Computed values

compound & functional & shortest distance to an Mo atom at the most stable adsorption site [Å] & z$_{ad}$ − z$_{top}$(clean) at the lowest-energy site [Å] & net Bader charge at the lowest-energy adsorption site [e] & unsigned Hirshfeld spin moment of the adatom in its ground-state adsorption site [μ_B] \\
\hline
Sn/Mo(110) (single adatom) & r²SCAN+rVV10 & 2.73 & 2.18 & -0.14 & 0.00 \\